Simulation summary

monoclinic KClO3; r2SCAN meta-GGA; elastic constant (C11) 36.5 GPa; elastic constant (C12) 20.9 GPa; elastic constant (C13) 10.3 GPa; elastic constant (C22) 40.4 GPa; elastic constant (C23) 6.7 GPa; elastic constant (C33) 32.6 GPa
W3O8 (P2/c); r²SCAN+U; elastic constant (C44) 26.2 GPa; elastic constant (C55) 39.9 GPa; elastic constant (C66) 56.0 GPa; elastic constant (C15) 8.8 GPa; elastic constant (C25) 5.7 GPa; elastic constant (C35) 11.8 GPa
Nb4Co5Sb5 (I-4); r2SCAN meta-GGA; elastic constant (C11) 266 GPa; elastic constant (C12) 95.4 GPa; elastic constant (C13) 90.9 GPa; elastic constant (C33) 285 GPa; elastic constant (C44) 78.8 GPa; elastic constant (C66) 79.7 GPa
MnCr(PO4)2 (P2_1/m); r²SCAN+U; elastic constant (C46) 18.4 GPa
NiAs-type TiS; r2SCAN meta-GGA; elastic constant (C11) 191 GPa; elastic constant (C12) 113 GPa; elastic constant (C13) 105 GPa; elastic constant (C33) 305 GPa; elastic constant (C44) 165 GPa
AgAlSi3O8 (P-1); r2SCAN meta-GGA; elastic constant (C44) 31.4 GPa; elastic constant (C55) 18.5 GPa; elastic constant (C66) 25.2 GPa; elastic constant (C14) 11.0 GPa; elastic constant (C15) 3.7 GPa; elastic constant (C16) -0.7 GPa
V3W3Mo2 (Immm); r2SCAN meta-GGA; elastic constant (C44) 138 GPa; elastic constant (C55) 86.3 GPa; elastic constant (C66) 66.2 GPa
Zr5Zn (P4/mmm); r2SCAN meta-GGA; elastic constant (C11) 137 GPa; elastic constant (C12) 51.7 GPa; elastic constant (C13) 86.8 GPa; elastic constant (C33) 113 GPa; elastic constant (C44) 61.8 GPa; elastic constant (C66) 27.1 GPa